{"formula": "4H-SiC(0001), with one OH on each top Si atom", "case": "reaction O-H* + Si2Cl6 → O-Si(SiCl3)Cl2* + HCl (first ligand exchange; SiCl3 = trichlorosilyl), 0.98 nm² cell", "xc": "r2SCAN+rVV10", "remark": "on the hexagonally stacked one of this polytype's two terraces", "highest occupied level of the slab (before the step, relative to vacuum) [eV]": -5.80, "lowest unoccupied level of the slab (before the step, relative to vacuum) [eV]": -3.02, "highest occupied level of the slab (after the step, with any gaseous product gone, relative to vacuum) [eV]": -6.44, "lowest unoccupied level of the slab (after the step, with any gaseous product gone, relative to vacuum) [eV]": -3.67}
{"formula": "bare In0.5Ga0.5As(110)", "case": "etch step CH2F2(g) → CH2F (on 1 As) + F (on 1 Ga) (CH2F2 breaking its C-F bond), 1.46 nm² cell", "xc": "r2SCAN+rVV10", "remark": "its k-points omit Γ, so the gap may be too wide; the alloy is an ordered stand-in", "highest occupied level of the slab (before the step, relative to vacuum) [eV]": -5.39, "lowest unoccupied level of the slab (before the step, relative to vacuum) [eV]": -3.75}
{"formula": "(2×1)-reconstructed Ge(100) surface with each dimer atom capped by a single H", "case": "etch step (*Ge)2(*GeH)Ge(OH) + H2O(g) + H2O(g) → (*Ge)(*GeH)Ge(OH)2 + *GeH + H2O(g) (H2O breaking the Ge-Ge back bond, with a second H2O as the proton's relay), simulation cell of 1.28 nm²", "xc": "r2SCAN+rVV10", "remark": "its k-points omit Γ, so the gap may be too wide", "highest occupied level of the slab (before the step, relative to vacuum) [eV]": -4.93, "lowest unoccupied level of the slab (before the step, relative to vacuum) [eV]": -3.55, "highest occupied level of the slab (after the step, with any gaseous product gone, relative to vacuum) [eV]": -5.05}
{"formula": "hydroxylated rutile SnO2(110), with 4.7 terminal OH and 4.7 bridging OH per nm²", "case": "reaction O-SnI3* + H2O → O-SnI2(OH)* + HI (co-reactant's ligand exchange; following O-H* + SnI4 → O-SnI3* + HI; the grafted Sn is bonded to one O and one OH of the surface), in-plane supercell area of 1.29 nm²", "xc": "r2SCAN+rVV10", "remark": "sensitive to the slab's thickness", "highest occupied level of the slab (before the step, relative to vacuum) [eV]": -6.83, "lowest unoccupied level of the slab (before the step, relative to vacuum) [eV]": -5.77, "highest occupied level of the slab (after the step, with any gaseous product gone, relative to vacuum) [eV]": -6.84, "lowest unoccupied level of the slab (after the step, with any gaseous product gone, relative to vacuum) [eV]": -5.68}
{"formula": "H/Si(100)-(2×1) with one H at each end of every dimer", "case": "reaction Si-H* + InCp → Si-In* + CpH (ligand exchange on a hydrogen-ended surface), in-plane supercell area of 1.18 nm²", "xc": "r2SCAN+rVV10", "remark": "its k-points omit Γ, so the gap may be too wide", "highest occupied level of the slab (before the step, relative to vacuum) [eV]": -5.25, "lowest unoccupied level of the slab (before the step, relative to vacuum) [eV]": -3.56, "highest occupied level of the slab (after the step, with any gaseous product gone, relative to vacuum) [eV]": -4.79}
{"formula": "α-Al₂O₃(0001) hydroxylated to 5.1 terminal OH and 5.1 bridging OH per nm²", "case": "etch step *Al + *OH + HBr(g) → *Al-Br + H2O(g) (HBr turning OH into H2O), simulation cell of 1.37 nm²", "xc": "r2SCAN+rVV10", "highest occupied level of the slab (before the step, relative to vacuum) [eV]": -7.48, "lowest unoccupied level of the slab (before the step, relative to vacuum) [eV]": -1.76}
{"formula": "(001)-oriented silicon strained −3.0% in plane, with its 2×1 surface capped by hydrogen", "case": "neutral Al atom on Si's site, in-plane supercell area of 2.22 nm²", "xc": "r2SCAN+rVV10", "remark": "its k-points omit Γ, so the gap may be too wide", "highest occupied level of the slab (with Al in the top atomic layer, relative to vacuum) [eV]": -5.02, "lowest unoccupied level of the slab (with Al in the top atomic layer, relative to vacuum) [eV]": -4.79, "highest occupied level of the slab (with Al in the third atomic layer (between the dimer rows), relative to vacuum) [eV]": -4.93}
{"formula": "SiO₂(101) (α-cristobalite, 4.9 single silanols/nm²)", "case": "reaction O-Sn(OMe)3* + NH3 → O-Sn(NH2)(OMe)2* + MeOH (co-reactant's ligand exchange; following O-H* + Sn(OMe)4 → O-Sn(OMe)3* + MeOH; the grafted Sn is bonded to one O and one OH of the surface), in-plane supercell area of 1.63 nm²", "xc": "r2SCAN+rVV10", "highest occupied level of the slab (before the step, relative to vacuum) [eV]": -6.70, "lowest unoccupied level of the slab (before the step, relative to vacuum) [eV]": -2.82, "change in the cell's outward dipole (at the transition state, from the surface before the step) [e Å]": 0.39}
{"formula": "clean (112̄0)-oriented AlN surface", "case": "reaction Ga(C2H5)3(g) → Ga(C2H5)2* + C2H5* (dissociative adsorption; Ga(C2H5)2 goes to the N atom and C2H5 to the Al atom) at two bonded surface atoms (bare Al and bare N), in-plane supercell area of 1.07 nm²", "xc": "r2SCAN+rVV10", "remark": "its k-points omit Γ, so the gap may be too wide", "highest occupied level of the slab (before the step, relative to vacuum) [eV]": -6.06, "lowest unoccupied level of the slab (before the step, relative to vacuum) [eV]": -2.03}
{"formula": "bare (111) surface of cubic bixbyite In₂O₃", "case": "etch step Br2(g) → Br (on 1 O) + Br (on 2 In) (Br2 breaking its Br-Br bond), simulation cell of 1.78 nm²", "xc": "r2SCAN+rVV10", "highest occupied level of the slab (before the step, relative to vacuum) [eV]": -6.52, "lowest unoccupied level of the slab (before the step, relative to vacuum) [eV]": -5.13, "change in the cell's outward dipole (at the transition state, from the surface before the step) [e Å]": -0.18}
{"formula": "otherwise clean Si(001)-2×1 with a top layer of Ge", "case": "reaction Ga(C2H5)2* → GaC2H5* + H* + C2H4(g) (β-hydride elimination; the group's β H atom goes to a surface Ge atom that is three or more bonds from its site) at the two atoms of one dimer (Ge-Ga(C2H5)2 and Ge-H), in-plane supercell area of 2.36 nm²", "xc": "r2SCAN+rVV10", "remark": "its k-points omit Γ, so the gap may be too wide; the surface rearranged as it relaxed", "highest occupied level of the slab (before the step, relative to vacuum) [eV]": -5.07, "lowest unoccupied level of the slab (before the step, relative to vacuum) [eV]": -4.19, "highest occupied level of the slab (after the step, with any gaseous product gone, relative to vacuum) [eV]": -5.11}
{"formula": "bare monoclinic ZrO2(001)", "case": "etch step CF4(g) → CF3 (on 1 O and 1 Zr) + F (on 2 Zr) (CF4 breaking its C-F bond), 1.07 nm² cell", "xc": "r2SCAN+rVV10", "remark": "the surface is metastable, as it has a lower form", "highest occupied level of the slab (before the step, relative to vacuum) [eV]": -7.34, "lowest unoccupied level of the slab (before the step, relative to vacuum) [eV]": -3.37, "change in the cell's outward dipole (at the transition state, from the surface before the step) [e Å]": 0.41}
{"formula": "single-layer MoS₂ with 1 of every 16 top-layer S atoms removed", "case": "etch step CF3I(g) → I and CF3, at the surface (CF3I breaking its C-I bond), simulation cell of 1.40 nm²", "xc": "r2SCAN+rVV10", "remark": "its k-points omit Γ, so the gap may be too wide", "highest occupied level of the slab (before the step, relative to vacuum) [eV]": -6.06, "lowest unoccupied level of the slab (before the step, relative to vacuum) [eV]": -4.84}
{"formula": "fluorinated anatase TiO₂(101) with 5.2 terminal and 5.2 bridging F per nm²", "case": "etch step *TiF2 + HF(g) → *TiF2-F + H (on 1 O) (HF splitting its H-F bond), simulation cell of 1.16 nm²", "xc": "r2SCAN+rVV10", "highest occupied level of the slab (before the step, relative to vacuum) [eV]": -9.69, "lowest unoccupied level of the slab (before the step, relative to vacuum) [eV]": -6.76, "change in the cell's outward dipole (at the transition state, from the surface before the step) [e Å]": -0.02}